compound & case & method & remark & core-level Cl 2p3/2 binding energy (from the vacuum level of the adsorbate-free surface, calibrated to one measured line) [eV] \\
\hline
bare β-Si$_{3}$N$_{4}$ (0001) surface & Cl atom (in Cl2HSi; bonded to Si, and to Si of the surface) of reacted SiHCl3 (split into Cl2HSi (on N and Si) and Cl (on Si)), coverage 0.67 per nm² & PBEsol ΔSCF on r2SCAN+rVV10 geometries & its lab check passed, but had no case like this; the surface is metastable, as it has a lower form; other products may be lower & 206.42 \\